Computed values

Compound & Space group & System & Theory & Substitution energy [eV] \\
\hline
tetragonal Y3Ru2In & P4/mmm, #123 & point defect Pb_In, 1 in 4 & DFT (r2SCAN) & 0.05 \\
tetragonal Ti5Pt3 & P-4m2, #115 & point defect Co_Pt (12-fold site), 1 in 12 & DFT (PBEsol) & 1.53 \\